First-principles data

3C-silicon carbide, Mn_{Si} defect, charge +1, 2 unpaired electrons; HSE06 (remark: from a small supercell, whose images affect the defect strongly); on-site force constant of Mn (in any direction): 21.1 eV/Å²
magnesium oxide, Mn_{Mg} defect, charge +2, 3 unpaired electrons; PBEsol; on-site force constant of Mn (in any direction): 25.8 eV/Å²
β-silicon nitride, Mn_{Si} defect, charge -2, 5 unpaired electrons; r2SCAN; on-site force constant of Mn (softest direction): 14.5 eV/Å²; on-site force constant of Mn (intermediate direction): 16.4 eV/Å²; on-site force constant of Mn (stiffest direction): 20.0 eV/Å²
aluminum nitride, Mn_{Al} defect, charge -1, 5 unpaired electrons; HSE06; on-site force constant of Mn (softest direction): 12.8 eV/Å²; on-site force constant of Mn (intermediate direction): 13.8 eV/Å²; on-site force constant of Mn (stiffest direction): 13.8 eV/Å²
cubic diamond (C), substitutional Mn, in the q = -1 charge state; r2SCAN; on-site force constant of Mn (in any direction): 47.4 eV/Å²
α-alumina in R-3c, Mn_{Al} defect, charge -1, 5 unpaired electrons; r2SCAN; on-site force constant of Mn (softest direction): 11.7 eV/Å²; on-site force constant of Mn (intermediate direction): 18.9 eV/Å²; on-site force constant of Mn (stiffest direction): 18.9 eV/Å²
zinc blende GeSi in F-43m, Mn_{Si} defect, ordered model, neutral, 3 unpaired electrons; r2SCAN (remark: rough, as its electronic state depends on the k-points; sensitive to a small gap between the defect's levels); on-site force constant of Mn (softest direction): 8.1 eV/Å²; on-site force constant of Mn (intermediate direction): 8.1 eV/Å²; on-site force constant of Mn (stiffest direction): 10.7 eV/Å²